DFT results

Compound, Symmetry, System, Method, Result
ScAlB4, "P6/mmm, #191", 1 + 1 superlattice, PBEsol, N(E) within ~0.4 eV of EF 0.190 states/eV per atom; arithmetic mean of the Voigt and Reuss shear moduli 132.5 GPa; VRH Young's modulus 325.6 GPa; elastic constant C11 560.6 GPa; elastic constant C12 57.09 GPa; elastic constant C13 45.73 GPa
MoNb2TaC4, "Pmm2, #25", -, PET-OMat-S (machine-learned potential), mean atomic volume 11.2 Å³/atom